Computed values

Within r²SCAN, a sheet of MoCu$_2$Cl$_6$ (R3, rhombohedral) (1 ML) is found to have an electron work function of 6.00 eV.